Computed values

amorphous Si55P30Ti15 oxide by r2SCAN with HSE06's shift (remark: a learned potential made the glass) → calculated Tauc gap 4.65 eV, refractive index at 633 nm 1.593
amorphous As24Ga9S55.6Se11.4 by r2SCAN+D3 (remark: a learned potential made the glass) → formation energy -0.150 eV/atom
glassy aluminum lutetium hafnium silicon oxide (Lu/(Al+Lu+Hf+Si) = 0.21, Hf/(Al+Lu+Hf+Si) = 0.18, Si/(Al+Lu+Hf+Si) = 0.09) by r2SCAN with HSE06's shift (remark: a learned potential made the glass) → calculated Tauc gap 5.82 eV, refractive index at 633 nm 1.800
glassy hafnium silicon lanthanum oxide (Si/(Hf+Si+La) = 0.36, La/(Hf+Si+La) = 0.09) by r2SCAN with HSE06's shift (remark: a learned potential made the glass) → calculated Tauc gap 5.83 eV, refractive index at 633 nm 1.859
glassy ZrHfLuON (24.7 at.% Zr, 9.8 at.% Hf, 4.7 at.% Lu, 30.4 at.% O and 30.4 at.% N) by r2SCAN with HSE06's shift (remark: a learned potential made the glass) → calculated Tauc gap 3.07 eV, refractive index at 633 nm 2.558
a-Fe-Ta-Si (20 at.% Ta and 16 at.% Si, balance Fe) by r2SCAN meta-GGA (remark: a learned potential made the glass) → density 9.737 g/cm³, mean coordination 12.5, mean bond length 2.658 Å, formation energy -0.0416 eV/atom
glassy Ge-Te-S (37 at.% Te and 23 at.% S, balance Ge) by r2SCAN+rVV10 (remark: a learned potential made the glass) → density 4.720 g/cm³, Young's modulus 25.3 GPa, mean coordination 2.80, mean bond length 2.517 Å, formation energy -0.0600 eV/atom
glassy SiBZrON (26.9 at.% Si, 5.7 at.% B, 2.8 at.% Zr, 58.2 at.% O and 6.5 at.% N) by r2SCAN meta-GGA (remark: a learned potential made the glass) → static dielectric constant 4.82
glassy Te-Si-Ge-Sb (19 at.% Si, 11 at.% Ge and 8 at.% Sb, balance Te) by r2SCAN with HSE06's shift (remark: a learned potential made the glass) → refractive index at 1550 nm 3.465
glassy boron aluminum phosphorus oxide (Al/(B+Al+P) = 0.32, P/(B+Al+P) = 0.23) by r2SCAN+rVV10 (remark: a learned potential made the glass) → density 2.280 g/cm³, Young's modulus 51.7 GPa, mean coordination of the cations 3.69, mean bond length 1.558 Å, formation energy -2.70 eV/atom
glassy Sb-Te-Se (31 at.% Te and 13 at.% Se, balance Sb) by r2SCAN with HSE06's shift (remark: a learned potential made the glass) → refractive index at 1550 nm 5.265
glassy Ge-S-Se (37 at.% S and 26 at.% Se, balance Ge) by r2SCAN with HSE06's shift (remark: a learned potential made the glass) → refractive index at 1550 nm 2.435